First-principles data

Task: estimate the HSE result for monoclinic Ca2Pd2In3(100) in C2/m (thickness t = 9.5 Å).
Answer: workfunction 3.37 eV

Task: estimate the HSE result for the (010) surface plane of orthorhombic magnesium telluride (MgTe) in Pmmn (thickness t = 7.0 Å).
Answer: surface energy σ 0.27 J/m^2

Q: What does HISS give for orthorhombic MoInO4 in Cmmm?
A: The harmonic average of the effective mass of holes over crystal directions is 1.328 mₑ and the maximum spin magnetic moment on a single atom is 0.643 Bohr magnetons.

Task: estimate the r²SCAN result for MnFe6Al5 in Cmmm (remark: doubtful: it relaxed to a cell whose proportions differ from the given one's by over 8%).
Answer: net spin moment 1.33 μB/atom